Computed values

La₃ScTe₆ (Pnnm) by r2SCAN+rVV10 => energy of formation -1.8 eV per atom
Pt5Cu4Al (P4/mmm) by DFT (r2SCAN) => mean Bader basin volume (Pt) 18.2 Å³, mean Bader basin volume (Cu) 9.9 Å³, mean Bader basin volume (Al) 4.5 Å³
Ca₆Sn₂ON (Fm3̄m) by DFT (r2SCAN) => mean Bader charge (Ca) 1.37 e, mean Bader charge (Sn) -2.29 e, mean Bader charge (O) -1.57 e, mean Bader charge (N) -2.04 e
Eu₂Mn₅Al₁₂ (R3̄m) by DFT (r2SCAN) => electrons per atom (filled shells, Al 3p) 2.3, band centre from the Fermi level (filled shells, Al 3p) -3.65 eV
Ba₃In₂Al₂ (C2/m) by DFT (r2SCAN) => quadrupole coupling size (Al) 5.44 MHz, highest NQR line (Al) 1.54 MHz
K₂Np₂VS₆ (C2/m) by r2SCAN+rVV10 => net moment 0.8 μB per atom
Rb₂NiPu₃O₁₂ (R3̄m) by DFT (r2SCAN) => net moment 0.3 μB per atom
Zr₂In₅ (P4/mbm) by DFT (r2SCAN) => elastic constant (C11) 139 GPa, elastic constant (C12) 38.8 GPa, elastic constant (C13) 47.3 GPa, elastic constant (C33) 162 GPa, elastic constant (C44) 53.1 GPa, elastic constant (C66) 39.5 GPa
Y2MgIr4Si3 (P-4m2) by DFT (r2SCAN) => interband ε2 (0.5 eV) 41, interband ε2 (0.75 eV) 28, interband ε2 (1 eV) 33, interband ε2 (1.25 eV) 18, interband ε2 (1.5 eV) 18, interband ε2 (2 eV) 17
CaPt2GaGe (P4/nmm) by DFT (r2SCAN) => volume 19 Å³ per atom
Ba₂VS₄ (I4/mmm) by hybrid DFT (HSE06) => calculated band gap 0.0 eV
NaInCl₂F₂ (P2/c) by DFT (r2SCAN) => electrons per atom (filled shells, In 5s) 0.7, band centre from the valence band top (filled shells, In 5s) -5.11 eV, electrons per atom (filled shells, In 5p) 0.7, band centre from the valence band top (filled shells, In 5p) -2.80 eV, electrons per atom (filled shells, Cl 3p) 5.4, band centre from the valence band top (filled shells, Cl 3p) -1.39 eV
C₁₃H₁₁N₃O₇ (P2₁) by r2SCAN+rVV10 => calculated band gap 1.9 eV
Ru2NbSn (I4/mmm) by DFT (r2SCAN) => field gradient Vzz (Ru) 1.51 ×10²¹ V/m², field gradient's asymmetry (Ru) 0.00, quadrupole coupling size (Ru) 16.8 MHz, highest NQR line (Ru) 5.05 MHz, field gradient Vzz (Nb) -0.63 ×10²¹ V/m², field gradient's asymmetry (Nb) 0.00
Ba₂Sc₂Bi₂P (I4/mmm) by r2SCAN+rVV10 => nearest neighbours (Sc–P) 2.50 Å, nearest neighbours (Ba–P) 3.08 Å, nearest neighbours (Sc–Bi) 3.27 Å
Tl₆Br₅F (C2/m) by r2SCAN+rVV10 => calculated band gap 2.1 eV